First-principles data

compound	case	method	remark	core-level Rh 3d5/2 binding energy (from the Fermi level, calibrated to one measured line) [eV]	core-level Rh 3d5/2 binding-energy shift (relative to the substrate's own line) [eV]
bare Rh(111)	surface Rh atom (bonded to H and 9 Rh, and to C of the adsorbate; 0.1 Å above the adsorbate-free surface's top heavy atom; one of 2 alike) beside intact adsorbed Ru(EtCp)2, coverage 1.01 per nm²	PBEsol ΔSCF on r2SCAN+rVV10 geometries	its lab check passed, but had no case like this; partly dissociated, with a bond stretched by over 18%	306.93	-0.29